Simulation summary

Formula	Symmetry	Theory	Result
La2O6RhY	P21/c	r²SCAN	average atomic basin volume of lanthanum from Bader analysis 18.3 Å^3; average atomic basin volume of yttrium from Bader analysis 11.6 Å^3; average atomic basin volume of rhodium from Bader analysis 11.9 Å^3; average atomic basin volume of oxygen from Bader analysis 12.9 Å^3
Mg14GaBi	Amm2	r²SCAN	average atomic basin volume of magnesium from Bader analysis 16.8 Å^3; average atomic basin volume of gallium from Bader analysis 37.5 Å^3; average atomic basin volume of bismuth from Bader analysis 47.7 Å^3